Simulation summary

TASK on r²SCAN+rVV10 geometries gives a short-circuited W(110)/Hf₀.₅Zr₀.₅O₂(001)/W(110) capacitor with a polar Pca2_1 film (8 cation planes thick, ordered alloy, bcc W strained to fit the film, abrupt single-domain model, polarization counted from cubic fluorite, with Ti in place of all the outermost cations at its top interface, at the bottom electrode) (remark: the same calculation in r2SCAN+rVV10 missed its lab check; includes any change in the interface's bonding) a ΔφBn on switching P from pointing toward the electrode to pointing away from it of -0.31 eV.